AlIn2As2Sb [Cm] was studied in GGA-PBEsol (remark: doubtful: the gap is so narrow that the bands may be crossed or inverted), where its theoretical energy band gap equals 0.03 eV. Within WC, NbW2Mo [Fm-3m] is found to have a theoretical energy band gap of 0.00 eV. AuGeAs [R3m] (on the lattice of AuSiAs) was studied in evGW0@r²SCAN, where its theoretical energy band gap equals 0.86 eV. Within HSE, SnGeSi4 [I-4m2] (biaxial ε∥ = -0.75%, (001) plane) is found to have a theoretical energy band gap of 0.85 eV.